Computed values

rhombohedral PdPtSnO<sub>6</sub> in R3, No. 146 | HSE06 | calculated min. direct gap: 2.99 eV
orthorhombic Lu<sub>2</sub>BiGaO<sub>6</sub> in Cmc2<sub>1</sub>, No. 36 | HSE06 | calculated min. direct gap: 4.62 eV
monoclinic rhodium vanadate (RhVO<sub>4</sub>) in P2<sub>1</sub>, No. 4 | HSE06 | calculated min. direct gap: 1.50 eV
monoclinic KCu<sub>3</sub>Te<sub>2</sub> in C2/m, No. 12 | HSE06 | calculated min. direct gap: 1.13 eV
monoclinic ZnAl<sub>2</sub>Sb<sub>2</sub>Te in Cm, No. 8 | HSEsol | calculated min. direct gap: 1.44 eV | calculated density: 4.75 g/cm³
orthorhombic sodium fluoborate | HSE06 | calculated min. direct gap: 10.80 eV
orthorhombic Ca<sub>2</sub>YH<sub>7</sub> in Imm2, No. 44 | r2SCANh | calculated min. direct gap: 2.62 eV | calculated density: 2.63 g/cm³ | formation energy ΔE<sub>cp</sub> relative to the most competing phases: 49 meV atom⁻¹
orthorhombic PNH<sub>3</sub>Cl<sub>3</sub> in Pmn2<sub>1</sub>, No. 31 | r2SCAN+D4 | calculated min. direct gap: 3.80 eV
monoclinic Na<sub>2</sub>CrCl<sub>4</sub> in P2<sub>1</sub>/c, No. 14 | r2SCAN+U | calculated min. direct gap: 1.87 eV
triclinic CsScSn<sub>2</sub>Te<sub>6</sub> in P1, No. 1 | HSEsol | calculated min. direct gap: 1.65 eV | calculated density: 5.03 g/cm³
WOBr4 in I4 | HSE06 | calculated min. direct gap: 1.81 eV
hexagonal KCuSe in P6<sub>3</sub>/mmc, No. 194 | HSEsol | calculated min. direct gap: 1.33 eV | calculated density: 4.26 g/cm³ | formation energy ΔE<sub>cp</sub> relative to the most competing phases: -29 meV atom⁻¹
Cs2AgAuCl6 in I4cm | HSE06 | calculated min. direct gap: 2.21 eV
trigonal PbMg<sub>2</sub>I<sub>6</sub> in P-3m1, No. 164 | HSE06+D3 | calculated min. direct gap: 3.49 eV | calculated density: 5.42 g/cm³ | formation energy ΔE<sub>cp</sub> relative to the most competing phases: 20 meV atom⁻¹
hexagonal NaNbO<sub>2</sub> in P6<sub>3</sub>/mmc, No. 194 | r2SCANh | calculated min. direct gap: 2.41 eV | calculated density: 5.68 g/cm³ | formation energy ΔE<sub>cp</sub> relative to the most competing phases: -107 meV atom⁻¹
CsAgHgSe2 in Cmme | HSE06 | calculated min. direct gap: 1.40 eV